{"formula": "Ge(111), with one H on each top Ge atom", "case": "band of the symmetric Si-C stretch of CH3 bonded to Si (one mode per cell) at the reacting site after the step Ge-H* + SiMe3(NMe2) → Ge-SiMe3* + HNMe2, 1.2 nm² cell", "xc": "rev-vdW-DF2", "remark": "the product may have lower forms", "average length of the stretching bonds [angstrom]": 1.881}
{"formula": "near-interface V_O plus F for Al2O3 on As-terminated In0.5Ga0.5As(001)", "case": "2.8 Å into the amorphous Al2O3 from interface 1, the upper As-terminated (001) face of In0.5Ga0.5As against Al2O3", "xc": "HISS", "remark": "one site in one model; not checked against measurements", "binding energy relative to an isolated F atom (positive if bound) with the Fermi level at the valence band maximum of In0.5Ga0.5As [eV]": 6.55, "energy cost of removing the bound F as a free atom with E_F at mid-gap of In0.5Ga0.5As [eV]": 6.13, "energy gain on capture of a neutral F atom from vacuum (Fermi level at the In0.5Ga0.5As conduction-band minimum, positive if exothermic) [eV]": 5.71}
{"formula": "amorphous Ga-Zn oxide (Ga:Zn = 5:1)", "case": "O atom (bonded to 2 Ga and 1 Zn; 3.95 Å from the defect) at interstitial H (charge -1; as H on metal; nearest metals Ga at 1.6 Å, Ga at 2.7 Å, Ga at 3.2 Å, Ga at 3.2 Å and Zn at 3.4 Å)", "xc": "DFT-r2SCAN", "remark": "not checked against measurements; a learned potential made the glass; usually not the lowest form at this charge; includes a lasting rearrangement of the glass; without the cell's charged background, about 0.2 eV higher per unit of positive charge; with the core hole its sign may differ", "ΔE_B(O 1s, initial state) with respect to the pristine-film O average [eV]": 0.09, "initial-state ΔBE(O 1s) vs. the same atom without the defect [eV]": -0.10}
{"formula": "2H-WSe2 (P63/mmc) with O on 2.08% of the Se sites (6.7×10²⁰ cm⁻³)", "case": "bulk layered crystal, periodic array of neutral dopants, at the undoped r2SCAN+rVV10 lattice, no spin-orbit coupling", "xc": "HSE06 on r2SCAN+rVV10 geometries", "remark": "not checked against measurements", "number of free carriers per dopant atom in the host bands": 0.00, "theoretical intrinsic band gap of the host material [eV]": 1.497, "theoretical minimum filled-to-empty band gap E_gap of the doped material across the Brillouin-zone sampling points [eV]": 1.481}
{"formula": "a single Fe adatom at a B step (with a triangular microfacet) of Ag(111)", "xc": "transition-state theory on r2SCAN+rVV10", "remark": "this method missed its lab check on barriers; the prefactor is assumed, and may be tenfold off", "step-edge exchange rate per path for adatom descent at 25 °C [s⁻¹]": 4.5e+10, "step-edge exchange rate per path for adatom descent at 100 °C [s⁻¹]": 9.7e+10}
{"formula": "α-AlF3(01-12) at its sixfold site", "case": "ligand transfer F* + SiHCl(CH3)2 → H* + SiFCl(CH3)2, which hands H to a top Al atom (originally bonded to 6 F), 1.92 nm² cell", "xc": "rev-vdW-DF2//r2SCAN+rVV10", "remark": "r2SCAN+rVV10 missed its lab check on barriers; a higher saddle may lie on the way; a lower path may exist; the barrier may be largely the molecule's release from another site", "activation energy E_a, referenced to the adsorbed state [eV]": 0.94, "apparent activation barrier relative to the separated reactants [eV]": 0.01, "reverse activation barrier relative to the adsorbed products [eV]": 0.81, "overall activation energy with desorption included, taken as the largest climb from any state to a later one [eV]": 1.36}
{"formula": "single cobalt adatom on Cu(100) whose surface layer is a quarter Ge", "xc": "r2SCAN+rVV10", "remark": "the adatom is metastable, as it's lower once it enters or rearranges the surface; the added element's arrangement is assumed", "closest Ge separation at the energetically most favourable adsorption site [angstrom]": 2.35, "perpendicular height over the clean surface's highest atom, in the most favorable site [angstrom]": 1.43, "net Bader charge at the lowest-energy adsorption site [e]": 0.16, "abs(μ_spin) on the adatom (Hirshfeld, lowest site) [μ_B]": 2.06}
{"formula": "monoclinic HfO2", "sg": "P21/c", "case": "In on Hf's site next to interstitial Cu, charge +1, spin 1/2, about C1 symmetry, nucleus: Cu with 4 O at 1.90 to 1.93 Å, 1 In at 2.51 Å and 1 Hf at 2.58 Å, part of the defect and with the most spin", "xc": "DD-PBE0 on HSE06 geometries", "remark": "transition-metal guests' couplings missed their lab check; the orbital term is left out, and may be large", "axial hyperfine parameter b of copper-63 (A∥ = a_iso + 2b) [MHz]": -255}
{"formula": "the gas-phase abstraction W((CH3)3CN)2(N(CH3)2)2 + H → W((CH3)3CN)2(CH3NCH2)(N(CH3)2) + H2", "xc": "ωB97M-V//ωB97X-D3(BJ)", "remark": "this method missed its lab check on activation energies", "enthalpy of activation at 298 K (doublet pathway, from separated reactants) [kJ/mol]": 13.0}
{"formula": "a-InGaO (In:Ga = 1:5)", "case": "Ga atom (bonded to 5 O at 1.85 to 2.07 Å), defect-free, quenched sample 8", "xc": "LAK on r2SCAN geometries", "remark": "such values missed their lab check; a learned potential made the glass", "⁷¹Ga NMR quadrupolar coupling parameter C_Q [MHz]": -14.5}
{"formula": "surface dissociation step Hf(NH)Br4* + * → Hf(NH)Br3* + Br* on Hf/N-terminated HfN(100)", "xc": "rev-vdW-DF2", "remark": "this method puts whole depositions too far uphill", "reaction energy with each species adsorbed separately [eV]": -0.66}
{"formula": "a-InZnO (In:Zn = 1:2)", "case": "O atom (bonded to 4 In; 2.73 Å from the defect) at an O vacancy holding one H (charge -1; as H on metal; the missing O was bonded to 2 In and 2 Zn; nearest metals Zn at 1.9 Å, In at 2.1 Å, Zn at 2.4 Å, In at 2.5 Å and Zn at 2.9 Å)", "xc": "HSE06 on r2SCAN geometries", "remark": "such values missed their lab check; a learned potential made the glass; it may ionize in a larger cell; metals trap two of the electrons, and in HSE06 such forms are almost never as stable as charge +1; includes a lasting rearrangement of the glass", "¹⁷O quadrupole coupling C_Q (eQV_zz/h) [MHz]": 1.11}
{"formula": "pristine (100) face of MgO", "case": "ordered monolayer of the alcohol C18H38O (R-OH → RO* + H*, R = octadecyl, H* on a surface anion), 4.55 molecules per nm², 2 per cell", "xc": "rev-vdW-DF2", "remark": "this kind of calculation missed its lab check; such changes were mostly too negative; protons moved, so the layer isn't quite the equation's product", "vacuum level shift ΔE_vac on coating, excluding band bending [eV]": 0.01}
{"formula": "a-Si2N2O slab carrying 1.7 NH2, 3.4 OH and 3.4 NH per nm² of surface", "case": "etch step (*NH)(*O)Si(OH)2 + H2O(g) + H2O(g) → (*O)Si(OH)3 + *NH2 + H2O(g) (H2O breaking the Si-N back bond, with a second H2O as the proton's relay; once the site has reacted with 1 H2O), at the Si that starts bonded to O at 1.62, O at 1.63, O at 1.66 and N at 1.71 Å, whose 1.71 Å bond breaks, 1.18 nm² cell", "xc": "rev-vdW-DF2//r2SCAN+rVV10", "remark": "not checked against measurements; one patch of a glass that a learned potential made; one site of one small amorphous model; the surface is metastable, as it has a lower form", "ΔE_ads of the co-adsorbed reactant pair (negative if favorable) [eV]": -1.50}
{"formula": "indium phosphide", "case": "indium-on-phosphorus antisite, net spin 1 μB at charge -1 and 0 μB at charge -2", "xc": "HISS", "remark": "from an extrapolated curve; such barriers missed their lab check, and real ones can be far lower", "classical barrier for hole capture at charge state -2 (configuration-coordinate diagram) [eV]": 1.98}
{"formula": "the reaction Zn(C2H5)2* → Zn(C2H5)* + C2H5* on Ir(111) precovered with 4.8 C2H5 per nm²", "case": "1.03 nm² cell", "xc": "harmonic transition-state theory on RPBE//rev-vdW-DF2", "remark": "may be too fast, as any rise to the separated fragments isn't counted", "decadic logarithm of the reactive sticking coefficient at 300 °C in the absence of blocking by the layer": -18.4}
{"formula": "gallium nitride", "case": "phosphorus at the nitrogen position paired with arsenic at the nitrogen position, charge +1, spin 1/2, about C1 symmetry, nucleus: P with 4 Ga at 2.23 to 2.28 Å, part of the defect, 3.0 Å from the atom with the most spin", "xc": "DD-PBE0 on HSE06 geometries", "remark": "the isotropic part lacks core polarization", "³¹P Fermi contact hyperfine constant [MHz]": 164, "dipolar ³¹P hyperfine coupling T (A∥ = A_iso + 2T) [MHz]": 104}
{"formula": "zinc-blende GaP", "sg": "F-43m", "case": "P on Ga's site, charge +1, Td symmetry, local vibrational mode: the 2nd highest of 2, 3-fold degenerate, in a phonon gap", "xc": "DFT-r2SCAN", "remark": "the cell may be too small", "fraction of the mode's kinetic energy localized on the defect's P atom": 0.37, "fraction of the mode's kinetic energy on one P atom 2.34 Å from the defect P (larger fraction of 2 such atoms)": 0.07, "mode localisation by kinetic energy fraction on the more weakly participating of 2 P neighbours 2.34 Å from the defect's P": 0.07, "fraction of the mode's kinetic energy on one P atom 2.33 Å from the defect P (larger fraction of 2 such atoms)": 0.06, "mode localisation by kinetic energy fraction on the more weakly participating of 2 P neighbours 2.33 Å from the defect's P": 0.06}
{"formula": "OH-covered β-Ga2O3(010) (terminal hydroxyl density 5.8 nm⁻², bridging hydroxyl density 5.8 nm⁻²)", "case": "O atom (bonded to C, and to Ga of the surface; accepting an H bond from O) of intact adsorbed HCOOH, coverage 0.73 per nm²", "xc": "HSE06 ΔSCF on r2SCAN+rVV10 geometries", "remark": "its lab check passed, but had no case like this; partly dissociated, with a bond stretched by over 18%; at best metastable, as a reacted form is lower", "O 1s core ionization energy (relative to the vacuum level of the surface with no adsorbate, calibrated using one experimental peak) [eV]": 537.80, "ΔBE(O 1s) vs. the substrate peak [eV]": 2.04}
{"formula": "Si0.5Ge0.5(100) with Si–OH and Ge–H on every dimer, alternating between the two sides of the row", "case": "etch step (*Ge)2(*GeH)Si(OH) + HF(g) → (*Ge)2SiF(OH) + *GeH2 (HF breaking the Si-Ge dimer bond), at the Si that starts bonded to O at 1.66, Ge at 2.39, Ge at 2.39 and Ge at 2.46 Å, whose 2.46 Å bond breaks, 1.22 nm² cell", "xc": "RPBE//r2SCAN+rVV10", "remark": "not checked against measurements; one random arrangement of the alloy", "adsorption energy ΔE_ads of the unreacted species (more negative = more strongly bound) [eV]": -0.36, "reaction energy ΔE_r (product relative to isolated reactants) [eV]": -0.83}
{"formula": "tetragonal ordered Ga0.5Al0.5Sb", "sg": "P-4m2, no. 115", "case": "platinum at the gallium position, an ordered alloy", "xc": "DD-RSH-CAM", "remark": "a lower state may be missing", "most positive stable charge state [e]": 1}
{"formula": "reaction Rh(acac)(cod)(g) → Rh(s) + cod(g) + 4/5 Hacac(g) + 3/10 C2H2(g) + 2/5 CO(g)", "case": "Hacac: acetylacetone (enol), acac: acetylacetonate, cod: 1,5-cyclooctadiene", "xc": "optB88-vdW//rev-vdW-DF2", "remark": "this method missed its lab check, putting depositions too far uphill", "reaction energy (electronic) [eV]": 1.35, "reaction free energy at 200 °C with each gas at 1 bar [eV]": -0.08, "reaction free energy at 300 °C with each gas at 1 bar [eV]": -0.35, "reaction free energy at 400 °C with each gas at 1 bar [eV]": -0.62}
{"formula": "insertion reaction SiCl(CH3)3 + SiHCl → CH3SiHClSiCl(CH3)CH3 in the gas phase", "xc": "ωB97M-V//ωB97X-D3(BJ)", "ratio of the Eckart tunneling-corrected to the uncorrected rate constant for the highest TS at 100 °C": 1.1, "ratio of the Eckart tunneling-corrected to the uncorrected rate constant for the highest TS at 200 °C": 1, "ratio of the Eckart tunneling-corrected to the uncorrected rate constant for the highest TS at 300 °C": 1, "ratio of the Eckart tunneling-corrected to the uncorrected rate constant for the highest TS at 400 °C": 1}
{"formula": "cubic trinickel silicide", "sg": "Pm-3m, no. 221", "case": "phosphorus interstitial defect, under 1 bar of P2, if no compound forms", "xc": "r2SCAN+rVV10 on rescaled r2SCAN geometries", "remark": "not checked against measurements; the small cell strains the interstitial, raising its energy", "log₁₀ c_eq (dissolved P atoms per host atom, T = 100 °C)": -30.8, "log₁₀ c_eq (dissolved P atoms per host atom, T = 400 °C)": -18.9, "log₁₀ c_eq (dissolved P atoms per host atom, T = 800 °C)": -13.4}